Calculated properties

The reaction Ru(tmm)(CO)3 → Ru(tmm)(CO)2* + CO (Ru(tmm)(CO)3 = tricarbonyl(trimethylenemethane)ruthenium) at a full inhibitor layer of pyridine (bound by pyridine + H* → C5H6N*; 1.4 per nm²) on amorphous TiO2 with 4.1 OH per nm² (1.46 nm² cell) was studied in rev-vdW-DF2//r2SCAN+rVV10 (remark: not checked against measurements; an unconfirmed saddle; one patch of a glass that a learned potential made; the reference layer relaxed to a lower form), where its transition-state energy (relative to the separated reactants) equals 1.13 eV, its activation barrier (from the adsorbed state) equals 1.73 eV and its shift of the transition-state energy by the inhibitor (inhibited less uninhibited surface, each at its best site) equals 0.07 eV.
Within r2SCAN meta-GGA, an O atom (bonded to 2 In and 1 Ga; 3.15 Å from the defect) at an O vacancy (charge 0; the missing O was bonded to 2 In, 1 Ga and 1 Zn; nearest metals Zn at 1.8 Å, In at 1.9 Å, In at 2.7 Å, Ga at 3.3 Å and Ga at 3.5 Å) in a-InGaZnO₄ (cooling rate 270 K/ps) (remark: such values missed their lab check; a learned potential made the glass; includes a lasting rearrangement of the glass) is found to have a quadrupole coupling C_Q of ¹⁷O of 5.53 MHz and a field-gradient asymmetry η of 0.29.
An O atom (in C5MoO5; bonded to C; 2.7 Å above the adsorbate-free surface's top heavy atom; one of 4 alike) of the adsorbed product of the step Mo(CO)6 → Mo(CO)5* + CO on β-Si3N4(0001) with 6.0 NH2 and 6.0 NH per nm² (coverage 0.67 per nm²) was studied in r2SCAN ΔSCF on r2SCAN+rVV10 geometries (remark: not checked against measurements; the product may have lower forms), where its core-level O 1s binding-energy shift (relative to O bonded to C in gaseous hexacarbonylmolybdenum) equals -2.49 eV, its initial-state part of the O 1s shift (relative to O bonded to C in gaseous hexacarbonylmolybdenum) equals -1.56 eV and its final-state (screening) part of the O 1s shift (relative to O bonded to C in gaseous hexacarbonylmolybdenum) equals -0.93 eV.
Within a mean-field microkinetic model on r2SCAN+rVV10//rev-vdW-DF2 (worse than guessing on published processes), thermal ALD of RhAl on Al/Rh-terminated RhAl(110) from Rh(C2H4)2Cp, then AlI3, then H2 (doses: 10 Pa for 2 s then 100 Pa for 10 s then 100 Pa for 10 s, with 5 s purges) (remark: this model missed its lab check; the model has no sink for the precursor's carbon, so any that stays limits growth) is found to have a lowest temperature of the ALD window (scanned from 50 to 400 °C) of 200 °C.
Within RPBE//r2SCAN+rVV10, the reaction Hf(OCH3)2* + F* + Si(CH3)3(OCH3)(g) → Hf(OCH3)3* + SiF(CH3)3(g) at a top Hf atom (originally bonded to 5 F and 1 O) on amorphous HfO2 with 6.7 F per nm² (1.19 nm² cell) (remark: not checked against measurements; one patch of a glass that a learned potential made; the surface is metastable, as it has a lower form) is found to have a reaction energy of the ligand's uptake of -0.35 eV.
gaseous Hf(CF3)(OMe)3 (name: trimethoxo(trifluoromethyl)hafnium) was studied in r2SCAN-D4//ωB97X-D3(BJ) (remark: not checked against measurements; the ion is at best metastable), where its anion vertical detachment energy equals 1.47 eV.
the reaction Ti(N(CH3)2)2Cl2* + H* → Ti(N(CH3)2)Cl2* + HN(CH3)2* on N/Ti-terminated TiN(100) was studied in rev-vdW-DF2 (remark: the saddle is only one stage's, and another may be higher; DFT didn't follow the whole path), where its Ti-N distance in the transition state (breaking bond) equals 2.08 Å, its N-H distance in the transition state (forming bond) equals 1.33 Å, its magnitude of the transition state's imaginary frequency (rigid slab) equals 1278 cm-1, its net Bader charge on the adsorbate in the transition state equals -0.65 e and its zero-point correction to the forward barrier equals -0.02 eV.
thermal ABC-type ALD of NbSi₂ (A = Nb(CH₃O)₅, B = Si₂Cl₆, C = H₂) on Si-terminated NbSi₂(101̄2) (doses: 10 Pa for 2 s then 100 Pa for 10 s then 100 Pa for 10 s, with 5 s purges) was studied in a mean-field microkinetic model on optB88-vdW//rev-vdW-DF2 (worse than guessing on published processes) (remark: this model missed its lab check; growth from the precursor alone may be false; the model has no sink for the precursor's carbon, so any that stays limits growth; saturation is unsure, as dense layers rebuild the surface; no growth of NbSi2, with solid C favoured; that may be false, as this functional puts deposition too far uphill; not yet steady), where its net Nb growth per cycle (100 °C) equals 0.00 atoms/nm², its net Si growth per cycle (100 °C) equals 0.011 atoms/nm², its net Nb growth per cycle (200 °C) equals 0.00 atoms/nm² and its net Si growth per cycle (200 °C) equals 0.013 atoms/nm².